Calculated properties

an O vacancy near the interface of SiO2 on Si0.75Ge0.25(001) strained to Si, 2.0 Å into the amorphous SiO2 from interface 1, total charge 0, reaction: Si-Si + NH3 → Si-NH2 + H-Si by RPBE (remark: one path at one site in one model; an end point may not be fully relaxed; may include a change elsewhere in the stack; the path dips below its end; not checked against measurements) → energy change from the isolated neutral site and gaseous NH3 to the final state 0.82 eV